Simulation summary

hybrid DFT (HSE06) gives Li3NbO4 (I-43m) a calculated smallest direct gap of 5.50 eV.
r2SCAN+rVV10 predicts that rhombohedral TlNbF6 (R-3, rhombohedral) has a ΔH_f of -3.12 eV/atom.
DFT (r2SCAN) gives cubic Ag3TaTe4 (P-43m, cubic) a ΔH_f of -0.27 eV/atom.
r2SCAN, of the electrons alone, at long wavelengths gives orthorhombic NaIOF2 (Cmcm, orthorhombic) a refractive index of 1.815 and a birefringence of 0.697.
DFT (r2SCAN) predicts that cubic Sc2TcCu (Fm-3m, cubic) has a ρ_ph(300 K) along the best-conducting direction (r2SCAN) of 11.45 μΩ cm, a resistivity anisotropy ρ_max/ρ_min (r2SCAN) of 1, a phonon contribution to the resistivity at 77 K (Ziman formula, r2SCAN meta-GGA) of 1.56 μΩ cm, a temperature coefficient of the phonon-limited resistivity at room temperature in r2SCAN of 0.371 % per K, a Drude relaxation time at room temperature (r2SCAN) of 21.9 fs and an unscreened plasma frequency ω_p from the r²SCAN functional of 4.42 eV.
r2SCAN+U predicts that orthorhombic K2MgFeF6 (Immm, orthorhombic) has a D_calc of 3.40 g/cm^3 and an energy relative to competing phases of 3 meV atom⁻¹.
DFT (r2SCAN) predicts that Cu2TiAl (Fm-3m) has a D_calc of 6.27 g/cm^3, an energy relative to competing phases of -21 meV atom⁻¹, an E_coh of 4.35 eV/atom and a density of states at the Fermi level of 0.40 per eV per atom.
a relaxation time of 10 fs in r2SCAN with spin-orbit coupling gives orthorhombic KAuTe (Cmcm, orthorhombic) (temperature: 600, doping: 20) a power factor S²σ at optimal electron doping at 600 K for a relaxation time of 10 fs of 16.5 μW/(cm K²) and a maximum p-type power factor at 600 K (τ = 10 fs) of 27.1 μW/(cm K²).
DFT (PBEsol) predicts that tetragonal LiGa2VN4 (I-42m, tetragonal) has a maximum longitudinal piezoelectric modulus e_max of 0.21 C/m2, a maximum d_33 over all orientations of 1.0 pC/N, a maximum longitudinal piezoelectric voltage coefficient of 8.2 mV m/N, a largest shear piezoelectric strain coefficient in any orientation of 2.6 pC/N, a hydrostatic piezoelectric charge coefficient of 0.0 pC/N and a largest squared coupling factor for thickness-extensional (TE) vibration of a plate of 0.1 %.
Boltzmann equation in PET-MAD, on a structure that the potential relaxed and DFT didn't predicts that trigonal KZnAlN2 (P3m1, trigonal) (temperature: 300) has a coherence (tunnelling) conductivity normalised to total κ_L at room temperature (BTE, MLIP force constants) of 1 %, a four-phonon scattering rate normalized to the total rate for heat-carrying phonons at room temperature (BTE with MLP force constants) of 8 % and a κ-weighted median phonon MFP (MLIP, BTE, 300 K) of 17.1 nm.
GW (G₀W₀@r2SCAN) predicts that orthorhombic SrRh2O4 (Pmmn, orthorhombic) has a calculated band gap of 2.79 eV.
DFT (r2SCAN) gives B2 IrAl (Pm-3m, cubic) a ρ_ph(300 K) along the best-conducting direction (r2SCAN) of 3.28 μΩ cm, a resistivity anisotropy ρ_max/ρ_min (r2SCAN) of 1, a phonon-limited electrical resistivity at 77 K from the Ziman formula of 0.48 μΩ cm, a temperature coefficient of the phonon-limited resistivity at room temperature in r2SCAN of 0.38 % per K, a Drude relaxation time at room temperature (r2SCAN) of 78.6 fs and an unscreened plasma frequency ω_p from the r²SCAN functional of 4.36 eV.